First-principles data

hybrid DFT (HSE06) gives triclinic Lu₄Zr₃O₁₂ [P1̄, triclinic] a calculated bandgap energy of 5.84 eV.
DFT (r2SCAN) gives tetragonal Rh₂FeIn [P4/mmm, tetragonal] a calculated bandgap energy of 0.00 eV.
DFT (r2SCAN) gives hexagonal LaRh₆Sn₄ [P6̄m2, hexagonal] a calculated bandgap energy of 0.00 eV.
hybrid DFT (HSE06) predicts that tetragonal LiReO₂F₄ [P4̄2₁m, tetragonal] has a calculated bandgap energy of 5.01 eV.
hybrid DFT (HSE06) gives wolframite-type FeNbO₄ a calculated bandgap energy of 3.57 eV. Experimentally, it has an optical gap of 2.04 eV (monoclinic, powder, diffuse reflectance).
r2SCAN+U predicts that cubic Cu₃Co₃Te₂O₁₂ [I2₁3, cubic] has a calculated bandgap energy of 1.66 eV.
hybrid DFT (HSE06) gives rhombohedral Sc₆TaO₁₂ [R3̄, rhombohedral] a calculated bandgap energy of 0.00 eV.
hybrid DFT (HSE06) gives rhombohedral CePa₄N₅ [R3̄m, rhombohedral] a calculated bandgap energy of 0.00 eV.
hybrid DFT (HSE06) gives triclinic C₄H₁₀Cl₃N₂O₂U [P1̄, triclinic] a calculated bandgap energy of 3.09 eV.
hybrid DFT (HSE06) predicts that AlCrW2O8 [P2/c] has a calculated bandgap energy of 1.40 eV.
hybrid DFT (HSE06) gives cubic Cs₄CaSn₃Br₁₂ [Im3̄m, cubic] a calculated bandgap energy of 1.93 eV.
DFT (r2SCAN) predicts that hexagonal ScZn₂ [P6̄2m, hexagonal] has a calculated bandgap energy of 0.00 eV.